| Crystal | Symmetry | Case | Method | Remark | Result |
|---|---|---|---|---|---|
| TiSi2 | Cmcm | antisite disorder, long-range order parameter 0.50, where 1 is ordered and 0 random | r2SCAN on PBEsol geometries | the lattice partly rebuilt itself on relaxing; a cell changed shape, which a film might not allow | estimated relative weight of Ti states in the Fermi-level PDOS 80 %; estimated relative weight of Si states in the Fermi-level PDOS 20 % |
| a-Al₂O₃ between two TiN(001) contacts (5.2 extra O/nm²) | - | Y on Al's site (3.6 Å into the amorphous Al2O3 from the electrode's outer plane; nearest its centre are Y at 0.0 Å, O at 2.2 Å and O at 2.3 Å) in a stack | PBEsol on r2SCAN geometries | atoms' shifts narrowly missed their lab check; one small model of the interface; the stack has a lower, rebuilt form; includes a wider rearrangement of the stack; atoms move off their sites | initial-state O 1s BE with the defect minus that without it, for one atom 2.7 Å from the defect center 1.10 eV; defect-induced Al 2p BE shift without final-state effects (mean of 2 atoms 3.2 Å from the defect center, lower signed value of the 2 site types there) 0.20 eV; initial-state ΔBE(Al 2p) due to the defect (single atom, higher ΔBE of 2 site types 3.2 Å from defect center) 0.60 eV; initial-state Al 2p BE with the defect minus that without it, for one atom 3.3 Å from the defect center 0.22 eV; initial-state O 1s core-level shift (CLS) in binding energy due to the defect for a single atom at 3.4 Å from its centre (lower in value of 2 inequivalent sites there) -0.03 eV; initial-state ΔBE(O 1s) due to the defect (single atom, higher ΔBE of 2 site types 3.4 Å from defect center) 0.30 eV |
| short-circuited Pt(111)/wurtzite Al₀.₆₇Sc₀.₃₃N(0001)/Pt(111) capacitor | - | 8 cation planes thick, ordered alloy with zigzag chains of the rarer cation, fcc Pt strained to fit the film, abrupt single-domain model, with 1/3 N removed and 1/3 O added for each outermost cation at its top interface, polarized toward the top interface, planes counted from the interface that the polarization points away from | r2SCAN+rVV10 | not checked against measurements | out-of-plane polar off-centering of cations relative to anions in cation plane 1 0.43 angstrom; out-of-plane polar off-centering of cations relative to anions in cation plane 2 0.50 angstrom; out-of-plane polar off-centering of cations relative to anions in cation plane 3 0.49 angstrom; out-of-plane polar off-centering of cations relative to anions in cation plane 4 0.49 angstrom; out-of-plane polar off-centering of cations relative to anions in cation plane 5 0.49 angstrom; out-of-plane polar off-centering of cations relative to anions in cation plane 6 0.49 angstrom |
| gas-phase dissociation BMe2(AsH3)⁺ → BMe2⁺ + AsH3 | - | - | ωB97M-V//ωB97X-D3(BJ) | not checked against measurements | ΔE_diss(0 K) 1.04 eV |